DFT results

r2SCAN+rVV10 with HSE06 band edges gives a film of Co2Al9(001) on InAs(100) (remark: this method failed a lab check: a barrier's change between two metals on one substrate) an electron barrier of 0.03 eV and a hole barrier of 0.26 eV.
r2SCAN with HSE06 band edges gives ScSi/O-terminated diamond(111) (remark: this method failed its lab check) an electron barrier of 2.87 eV and a hole barrier of 2.43 eV.